| compound | symmetry | system | theory | remark | result |
|---|---|---|---|---|---|
| monoclinic Hf2Te | C2/m, #12 | - | r2SCAN meta-GGA | - | a-axis length 15.24 Å; b-axis lattice constant 3.756 Å; unit cell dimension c 10.09 Å; mass density 11.15 g/cm3; mean NN distance 2.931 Å; lattice parameter β (conventional cell) 90.49 deg |
| TiWAl6 | C2/m | Hf substituting for Ti, 1 in 6 | r2SCAN meta-GGA | - | a-axis length 9.228 Å; b-axis lattice constant 3.791 Å; unit cell dimension c 7.634 Å; mean dopant–neighbour distance over the 12 closest atoms 2.815 Å; change in average atomic volume 0.755 % |
| In7GaSe5S3 | - | Ge_In center (site 1 of 7) in a sheet, 1 of 14 replaced | r2SCAN+D3(BJ)-ATM | doubtful | work function φ 4.45 eV |
| triclinic Lu6In2S7O5 | P1, #1 | - | r2SCAN meta-GGA | doubtful: the cell and its end members may not have kept one structure | mixing enthalpy with respect to R-3 Lu3InO6 and R-3 Lu3InS6 120.6 meV atom⁻¹ |
| orthorhombic CaPtAs(110) surface | Pmc21, #26 | film thickness 11.7 Å | r2SCAN+rVV10+SOC | - | calculated smallest direct gap 0.264 eV |
| V3Cr4 | R3m | (11-20) surface, 4.0 Å film | HISS | - | N(E) within ~0.2 eV of EF 0.730 states/eV per atom |
| BaMgPdAl | R3m | (11-20) surface, 11.2 Å film | MACE-MPA-0 (machine-learned potential) | - | specific surface energy 0.63 J/m² |
| tetragonal CuHg2GaTe4 | I-42m, #121 | Ag_Cu center, 1 of 4 replaced | DFT (PBEsol) | - | energy of substitution 0.01 eV |
| monoclinic Al2B5N7 | Cm, #8 | V_N[0] center (site 1 of 4), periodic cell with 70 atoms | r2SCAN+rVV10 | - | mean outward relaxation of the nearest neighbours around the defect -0.031 Å; maximum displacement of a host atom from its unrelaxed position 0.178 Å |
| Z-phase NbCrN | - | Pb_Nb center, 1 of 8 replaced | SOGGA | - | N(E) within ~0.4 eV of EF 0.485 states/eV per atom |
| monoclinic BaAuSbTe3(010) surface | P21/m, #11 | film thickness 11.1 Å | DFT (PBEsol) | - | calculated band gap 0.74 eV |
| cubic TiTaCr4 | F-43m, #216 | Hf_Ti center, 1 of 4 replaced | r2SCAN+rVV10 | - | energy of substitution 0.14 eV |
| cubic TbNi4Au | F-43m, #216 | Au_Ni[0] center, periodic cell with 24 atoms | PBEsol+DMFT | - | long-time d-shell moment in the paramagnet (maximum over sites) 0.184 μ_B; largest instantaneous d-electron local moment 1.013 μ_B |
| monoclinic In2GeSiO7 | Cm, #8 | - | HSE06 hybrid DFT | - | a-axis length 6.640 Å; b-axis lattice constant 8.750 Å; unit cell dimension c 4.835 Å |
| tetragonal Sr3SiO5 | P4/ncc, #130 | Bi_Sr center (6-fold site), 1 of 12 replaced | DFT-LDA | doubtful: it includes the strain energy of another functional's geometry | energy of substitution 5.94 eV |
| tetragonal SrPdAgAs2 | P4/nmm, #129 | - | PET-OMat-S (machine-learned potential) | - | average volume per atom 21.5 A^3/atom |
| Sc5Ti3N8 | R-3m | - | DFT (PBEsol) | - | N(E) within ~0.4 eV of EF 0.257 states/eV per atom; Voigt–Reuss–Hill shear modulus 186.6 GPa; VRH-averaged elastic modulus E 446.6 GPa; second-order elastic constant C11 489.6 GPa; second-order elastic constant C12 119.8 GPa; second-order elastic constant C13 124.8 GPa |
| rhombohedral K4CdP2 | R-3m, #166 | - | DFT (PBEsol) | - | formation energy per atom -0.33 eV/atom |
| tetragonal V8Ni(100) surface | I4/mmm, #139 | film thickness 4.3 Å | DFT (PBEsol) | doubtful: the cells may be in different spin or electronic states, so their differences needn't come from the stated change | specific surface energy 3.16 J/m² |
| orthorhombic TaNbVW9 | Imm2, #44 | - | r2SCAN meta-GGA | - | bulk elastic modulus 287 GPa |
| orthorhombic LuSn2(001) surface | Cmcm, #63 | film thickness 10.6 Å | DFT (PBEsol) | - | work function φ 4.00 eV |
| cubic Rb2LiCdF6 | Fm-3m, #225 | F_i[0] center, 40 atoms per supercell, pure elements as reference | SevenNet-l3i5 (machine-learned potential) | doubtful | ΔEf 0.22 eV |
| RbLiZnO2 | C2/m | Mg substituting for Zn, 1 in 6 | DFT (PBEsol) | - | energy of substitution -2.02 eV |
| Mo2AsP | P-6m2 | Mn substituting for Mo, 1 in 18 | DFT (PBEsol) | - | N(E) within ~0.4 eV of EF 0.460 states/eV per atom; spin polarisation near the Fermi level -0.93 %; total spin magnetic moment of the cell 1.809 μ_B; maximum local spin moment 1.883 μ_B |